## diamond cubic Si (Fd-3m), Pt on Si's site next to interstitial C, charge -1, spin 1/2, about Cs symmetry, nucleus: Pt with 5 Si at 2.35 to 2.51 Å, part of the defect, 3.47 Å from the atom with the most spin
HSE06 results
remark: transition-metal guests' couplings missed their lab check
principal ¹⁹⁵Pt hyperfine value (smallest in size): 0.36 MHz
principal ¹⁹⁵Pt hyperfine value (middle in size): -26.3 MHz
principal ¹⁹⁵Pt hyperfine value (largest in size): -29.3 MHz
core-polarization part of the isotropic ¹⁹⁵Pt hyperfine coupling: 11 MHz